beta-gallium(III) oxide (C2/m), O–Ti defect pair (O_i–Ti_Ga), charge state +1, Ga site with 6 O neighbours at 1.94–2.07 Å and O site with 3 Ga neighbours at 1.84–1.94 Å by r²SCAN => Bader charge of Ga (one atom 2.7 Å from the defect's centre) 1.95 e, Bader charge of Ga (one atom 2.8 Å from the defect's centre) 1.92 e, Bader charge of O (mean over 2 atoms 2.9 Å from the defect's centre) -1.27 e, Bader charge of Ga (one atom 3.0 Å from the defect's centre, the lower in value of 2 sorts there) 1.92 e, Bader charge of Ga (one atom 3.0 Å from the defect's centre, the higher in value of 2 sorts there) 1.99 e, Bader charge of O (one atom 3.0 Å from the defect's centre) -1.29 e
clean GaN(10-10) surface, surface Ga atom (bonded to 3 N, and to Cl of the adsorbate; 0.1 Å below the adsorbate-free surface's top heavy atom) beside reacted AlMe2Cl (split into CH3AlCl (on Ga and N) and CH3 (on Ga)), at a coverage of 1.01/nm² by r²SCAN on r²SCAN+rVV10 geometries (remark: other products may be lower) => Bader charge of Ga (ground state) 1.58 e, Bader charge of Ga (with the core hole, counting its charge) 1.86 e
bare GaAs(110), surface Ga atom (bonded to 3 As, and to N of the adsorbate; 0.2 Å below the adsorbate-free surface's top heavy atom) beside intact adsorbed SiMe2(NMe2)2, coverage 0.74 per nm² by r²SCAN on r²SCAN+rVV10 geometries => Bader charge of Ga (ground state) 0.84 e, Bader charge of Ga (with the core hole, counting its charge) 0.80 e
a-InGaZnO4 with OH coverage of 6.9 nm⁻², Ga atom (in C2H6GaO; bonded to O and C, and to 2 O of the surface) of the adsorbed product of the step O-GaEt2* + H2O → O-GaEt(OH)* + C2H6 (earlier: GaEt3 binds at O-H and loses Et as C2H6), at a coverage of 0.86/nm² by r²SCAN on r²SCAN+rVV10 geometries (remark: one small patch, and a learned potential made the glass; the surface is metastable, as it has a lower form; the product may have lower forms) => Bader charge of Ga (ground state) 1.66 e, Bader charge of Ga (with the core hole, counting its charge) 2.00 e, adsorbate's gain of Bader electrons with the core hole (which overstates the charge transfer) 0.33
CuAu-I ordered As2GaIn (P-4m2), Ga-site Os (Os_Ga), In and Ga in alternate (001) planes (the real alloy is mostly random), charge +1, atom: Ga with 4 As at 2.47 to 2.54 Å, 4.1 Å from the defect by r²SCAN => Bader charge of Ga (ground state) 0.66 e, change in the Bader charge of Ga (from the perfect crystal) -0.02 e
zinc-blende GaP (F-43m), Mo on Ga's site, charge -1, atom: Ga with 4 P at 2.36 to 2.37 Å, 3.8 Å from the defect by r²SCAN => Bader charge of Ga (ground state) 0.77 e, change in the Bader charge of Ga (from the perfect crystal) -0.03 e